Calculations on the reaction AlCl* + H* → Al* + HCl* on Ru(0001) with rev-vdW-DF2 (remark: this method puts whole depositions too far uphill) yield a ΔE_rxn (species adsorbed separately) of 2.10 eV.
With RPBE//r2SCAN+rVV10, we obtain for the etch step *MoOF3 + *F → MoOF4(g) (the Mo is an adatom, and takes F from the terrace) on Mo(110) whose terrace holds 3.6 F atoms per nm² (1.12 nm² cell) (remark: not checked against measurements; other bonds change too) an energy of reaction with the products at infinite separation of 2.44 eV, a surface reaction energy before product desorption of 0.29 eV, a desorption energy of the product molecule of 2.15 eV and a desorption energy of the gaseous product from its lowest adsorbed form found of 2.03 eV.